{"formula": "ordered Sr₀.₅Ca₀.₅Ag", "case": "film, in (110) orientation,, about 11 Å thick, with Y for the outermost Ca", "xc": "DFT (PBEsol)", "remark": "doubtful", "density of states within about 0.2 eV of the Fermi energy [states/eV per atom]": 0.827}
{"formula": "AlTi₃Mg₂S₈", "sg": "R-3m, rhombohedral", "case": "gold atom occupying a magnesium lattice site (Au_Mg), 1 in 4", "xc": "vdW-DF-cx", "remark": "doubtful: it includes the strain energy of another functional's geometry", "substitutional energy [eV]": 2.38}
{"formula": "Zr₂HfS₃Se₃", "sg": "Cm, monoclinic", "case": "2D form, 2 layers", "xc": "rev-vdW-DF2", "remark": "doubtful", "IP [eV]": 5.90}
{"formula": "GaCoRuTa", "sg": "F-43m, cubic", "case": "neutral antisite tantalum on the gallium sublattice (Ta_Ga), 32-atom cell", "xc": "r2SCAN+rVV10", "density of states within about 0.4 eV of the Fermi energy [states/eV per atom]": 0.340, "spin polarization near the Fermi level [%]": 94.98, "total spin magnetic moment of the cell [μ_B]": 9.999, "maximum local spin moment [μ_B]": 1.355}
{"formula": "La2CuAl6Si4", "sg": "R-3m", "case": "(10-11) surface, 7.2 Å film", "xc": "HSE06 hybrid DFT", "density of states within about 0.2 eV of the Fermi energy [states/eV per atom]": 0.239}
{"formula": "(001) HfAs surface", "sg": "Cmcm, orthorhombic", "case": "10.9 Å film", "xc": "r2SCAN meta-GGA", "work function Φ [eV]": 3.09}
{"formula": "GaPd₂Mn", "sg": "P4/mmm, tetragonal", "case": "neutral vacant manganese site (Vac_Mn), 32-atom cell, from the pure elements", "xc": "BEEF-vdW", "remark": "doubtful: it includes the strain energy of another functional's geometry", "formation energy [eV]": 0.13}
{"formula": "GaInS₃", "sg": "Cc, monoclinic", "xc": "HSE03", "strong-absorption onset (α = 10 μm⁻¹) [eV]": 3.720, "reflectance (589 nm) [%]": 18.36, "n(589 nm)": 2.499, "extinction coefficient at 589 nm": 0.001, "n(193 nm)": 2.520, "extinction coefficient at 193 nm": 1.453}